First-principles data

| Crystal | Space group | Theory | Modulus of rigidity [GPa] | Young's modulus of elasticity [GPa] |
|---|---|---|---|---|
| Nb2VC2 | R-3m | r²SCAN | 143 | 360 |